DFT results

crystal & space group & method & result \\
\hline
PbGe₅Si₂ & Pmm2 & PET-OMat-S (machine-learned potential) & lowest Γ-point phonon frequency excluding acoustic modes (imaginary reported as negative) 49.47 cm^-1 \\
In₅GaAs₆ & C222 & PBE0 & calculated min. direct gap 1.000 eV \\
YSc₃In₂N₆ & P3m1 & SOGGA & atomic volume 12.1 Å^3/atom \\
Y₂PdAg & Fm3̄m & GGA-PBEsol & c44 32.83 GPa; VRH Poisson's ratio 0.346; longitudinal sound speed in the polycrystalline material 4.133 km/s; aggregate shear-wave velocity VS 2.003 km/s; Debye temperature ΘD from the average sound velocity 239.8 K \\